## non-crystalline InGaZnO₄, In atom (bonded to 6 O; to 5 O without the defect; 2.77 Å from the defect) at interstitial H (charge +1; as a hydroxyl; nearest metals Ga at 2.5 Å, In at 2.7 Å, In at 2.8 Å, Ga at 3.1 Å and In at 3.1 Å)
r2SCAN results
remark: not checked against measurements; a learned potential made the glass; without the cell's charged background, about 0.2 eV higher per unit of positive charge; with the core hole its sign may differ
initial-state contribution to the In 1s binding energy shift from the average over In atoms in the defect-free film: 0.22 eV
initial-state In 1s core-level shift (CLS) from the same atom's binding energy in the pristine structure: 0.31 eV